Simulation summary

[r2SCAN+U+rVV10] CsV(C2O4)2·6H2O (space group C2/m): absolute value of the nuclear quadrupole coupling constant of vanadium = 10.5 MHz, highest NQR transition frequency for V = 2.11 MHz, EFG tensor eigenvalue Vzz for C = 3.73 ×10²¹ V/m², (Vxx − Vyy)/Vzz at the C site = 0.49
[DFT-r2SCAN] tetragonal intermetallic La₂Ni₂Pd (space group P4/mbm, tetragonal): absolute value of the nuclear quadrupole coupling constant of nickel = 24.9 MHz, highest NQR transition frequency for Ni = 12.5 MHz, EFG tensor eigenvalue Vzz for Pd = 7.71 ×10²¹ V/m², (Vxx − Vyy)/Vzz at the Pd site = 0.00, absolute value of the nuclear quadrupole coupling constant of palladium = 123 MHz, highest NQR transition frequency for Pd = 36.9 MHz
[DFT-r2SCAN] tetragonal ordered Ba₀.₅Sr₀.₅Zn (space group P4/mmm, tetragonal): absolute value of the nuclear quadrupole coupling constant of strontium = 11.9 MHz, highest NQR transition frequency for Sr = 1.98 MHz, EFG tensor eigenvalue Vzz for Zn = -1.59 ×10²¹ V/m², (Vxx − Vyy)/Vzz at the Zn site = 1, absolute value of the nuclear quadrupole coupling constant of zinc = 4.68 MHz, highest NQR transition frequency for Zn = 1.24 MHz
[DFT-r2SCAN] LuRuO4 (space group P21/c): absolute value of the nuclear quadrupole coupling constant of ruthenium = 29.8 MHz, highest NQR transition frequency for Ru = 8.54 MHz
[DFT-r2SCAN] monoclinic sodium zinc rhodium oxide Na₂ZnRh₂O₆ (space group C2/m, monoclinic): absolute value of the nuclear quadrupole coupling constant of zinc = 16.2 MHz, highest NQR transition frequency for Zn = 4.56 MHz, EFG tensor eigenvalue Vzz for Rh = -14.6 ×10²¹ V/m², (Vxx − Vyy)/Vzz at the Rh site = 0.14
[DFT-r2SCAN] orthorhombic hafnium molybdenum nitride HfMoN₂ (space group Pnma, orthorhombic): absolute value of the nuclear quadrupole coupling constant of molybdenum = 1.95 MHz, highest NQR transition frequency for Mo = 0.528 MHz
[DFT-r2SCAN] trigonal K₃Sc(BO₃)₂ (space group P-3m1, trigonal): absolute value of the nuclear quadrupole coupling constant of boron = 2.63 MHz, highest NQR transition frequency for B = 1.31 MHz, EFG tensor eigenvalue Vzz for O = -7.09 ×10²¹ V/m², (Vxx − Vyy)/Vzz at the O site = 0.64, absolute value of the nuclear quadrupole coupling constant of oxygen = 4.39 MHz, highest NQR transition frequency for O = 1.23 MHz
[DFT-r2SCAN] monoclinic nickel zinc antimonide Ni₄ZnSb (space group C2/m, monoclinic): absolute value of the nuclear quadrupole coupling constant of antimony = 107 MHz, highest NQR transition frequency for Sb = 32.0 MHz
[DFT-r2SCAN] rhombohedral BaGa₂As₂O₇ (space group R32, rhombohedral): absolute value of the nuclear quadrupole coupling constant of gallium = 17.1 MHz, highest NQR transition frequency for Ga = 8.57 MHz, EFG tensor eigenvalue Vzz for As = -25.8 ×10²¹ V/m², (Vxx − Vyy)/Vzz at the As site = 0.00, absolute value of the nuclear quadrupole coupling constant of arsenic = 194 MHz, highest NQR transition frequency for As = 97.0 MHz
[DFT-r2SCAN] tetragonal PaCuGeO (space group P4/nmm, tetragonal): absolute value of the nuclear quadrupole coupling constant of germanium = 14.4 MHz, highest NQR transition frequency for Ge = 2.39 MHz, EFG tensor eigenvalue Vzz for O = 0.22 ×10²¹ V/m², (Vxx − Vyy)/Vzz at the O site = 0.00, absolute value of the nuclear quadrupole coupling constant of oxygen = 0.138 MHz, highest NQR transition frequency for O = 0.041 MHz
[DFT-r2SCAN] rhombohedral scandium hafnium niobium nitride Sc₃Hf₃NbN₈ (space group R-3m, rhombohedral): absolute value of the nuclear quadrupole coupling constant of hafnium = 294 MHz, highest NQR transition frequency for Hf = 61.2 MHz, EFG tensor eigenvalue Vzz for Nb = -0.04 ×10²¹ V/m²
[DFT-r2SCAN] tetragonal lanthanum rhodium copper arsenide La₂Rh₃CuAs₄ (space group P-4m2, tetragonal): absolute value of the nuclear quadrupole coupling constant of copper = 2.87 MHz, highest NQR transition frequency for Cu = 1.44 MHz
[r2SCAN+rVV10] Rb2NaAlSb2 (space group Ibam): absolute value of the nuclear quadrupole coupling constant of sodium = 2.20 MHz, highest NQR transition frequency for Na = 1.11 MHz, EFG tensor eigenvalue Vzz for Al = 0.21 ×10²¹ V/m², (Vxx − Vyy)/Vzz at the Al site = 0.41, absolute value of the nuclear quadrupole coupling constant of aluminum = 0.761 MHz, highest NQR transition frequency for Al = 0.221 MHz
[DFT-r2SCAN] tetragonal calcium rhodium zinc boride CaRh₂Zn₂B (space group P4/mmm, tetragonal): absolute value of the nuclear quadrupole coupling constant of boron = 1.68 MHz, highest NQR transition frequency for B = 0.841 MHz
[r2SCAN+U] MgCoTeO6 (space group P-31c): absolute value of the nuclear quadrupole coupling constant of oxygen = 7.66 MHz, highest NQR transition frequency for O = 2.20 MHz
[DFT-r2SCAN] orthorhombic intermetallic TaVMo₆ (space group Cmmm, orthorhombic): absolute value of the nuclear quadrupole coupling constant of vanadium = 0.731 MHz, highest NQR transition frequency for V = 0.153 MHz